{"formula": "Si27C18O45H54 model of porous organosilicate glass (SiCOH) with two methyls for every three silicon atoms", "case": "reaction Si-O + HBr → Si-Br + H-O of one molecule with one Si-O bond, at one 1.64 Å bond picked for a low transition state, with the attacked Si bonded to 3 O and 1 C, and the leaving O to 2 Si at an angle of 133° to the bond", "xc": "r²SCAN on r²SCAN+rVV10 geometries", "remark": "not checked against measurements; the glass is a bond-switching model", "energy of the unreacted molecule adjacent to the bond vs. the isolated molecule and guest-free glass [eV]": -0.23}